We ran PET-OMAD-S+D3(BJ) (machine-learned potential) on rhombohedral Ag2TaNbO6 in #146 ((11-20)-plane biaxial strain: +2%) and found that its volume per atom is 12 A^3/atom.